compound & symmetry & case & method & remark & arsenic-75 quadrupolar coupling constant C$_Q$ [MHz] & N↑ − N↓ in the atom's Voronoi cell [electrons] \\
\hline
zinc-blende GaAs & F-43m & Se on As's site next to a vacancy of Ga, charge 0, spin 1, about Cs symmetry, nucleus: As with 3 Ga at 2.44 to 2.47 Å, 3.63 Å from the atom with the most spin & DD-PBE0 on HSE06 geometries & the ground state is unsure & 34.8 & 0.201 \\